formula	space group	system	functional	result
HfCrAl₄	Pmma	(001) facet, 19.7 Å thick film	BEEF-vdW	DOS near EF (about ±0.2 eV) 0.557 states/eV per atom; spin polarization near EF -22.58 %; maximum site-projected spin moment 2.846 Bohr magnetons
Nb4Mo3Rh	Pmmm	Hf substituting for Nb (next to 4 Mo and 4 Rh), 1 in 16	r²SCAN	lattice parameter a 3.224 Å; b 4.538 Å; cell length c 9.060 Å; mean distance between the dopant and its 8 nearest neighbours 2.785 Å; relative change in volume per atom 0.451 %